DFT results

When an O atom (bonded to 3 In and 1 Ga; 3.31 Å from the defect) at interstitial H (charge +1; as a hydroxyl; nearest metals In at 2.4 Å, In at 2.6 Å, Ga at 2.9 Å, Ga at 3.0 Å and Zn at 3.2 Å) in InGaZnO4 (amorphous, low density, 5.24 g/cm³) is calculated with r2SCAN meta-GGA (remark: such values missed their lab check; a learned potential made the glass; the sign means little, as η is near 1), the electric quadrupole coupling constant C_Q of the O-17 nucleus is 2.71 MHz and the η (EFG) is 0.92.